When cristobalite-type BPO4 (uniaxially strained by +0.5% along [100]) is calculated with HSE06@PBE, the theoretical smallest direct gap is 9.754 eV.